| crystal | case | theory | enthalpy of mixing from the two-dimensional end members GeSe and GeTe of the same structure type [meV per atom] |
|---|---|---|---|
| Ge4Te3Se | sheet | DFT-PBEsol | 8.198 |
| Ge₄TeSe₃ | 2D sheet | DFT-PBEsol | 11.20 |